Simulation summary

Al1 Mo1 Nb2 [Immm] was studied in r2SCAN, where its density of states within about 0.2 eV of the Fermi energy equals 0.770 states/eV per atom and its mean magnitude of the group velocity on the Fermi surface equals 3.198 10⁵ m/s. rorisite (CaFCl) [P4/nmm] (+2.4% biaxial strain in the (001) plane, other dimensions held) was studied in HSE06, where its calculated direct band gap equals 7.349 eV. Within WC, PdAuSb4 [P4/mmm] is found to have a density of states within about 0.2 eV of the Fermi energy of 0.348 states/eV per atom. Ba1 Cl5 I1 Li1 Y1 [P1] was studied in PBEsol (remark: doubtful), where its harmonic mean of the directional hole effective masses equals 3.974 m_0. Ge3 Hf2 Zr2 [C2/m] was studied in PET-OMAD-S (machine-learned potential), where its volume equals 20.9 Å3/atom. Within rVV10, C5FeO5 [C2/c] (remark: doubtful) is found to have a harmonic mean of the directional hole effective masses of 5.864 m_0. bcc W was studied in r2SCAN+SOC, where its density of states within about 0.2 eV of the Fermi energy equals 0.355 states/eV per atom, its mean magnitude of the group velocity on the Fermi surface equals 8.177 10⁵ m/s and its ΔE relative to Pm-3n equals -104.5 meV/atom. Cd5 Hg1 O6 [C2/m] (-0.8% biaxial strain in the (001) plane) was studied in SevenNet-0 (machine-learned potential), where its energy relative to the unstrained structure equals 1.002 meV/atom and its half-trace of the in-plane stress tensor (compression negative) equals -1.447 GPa.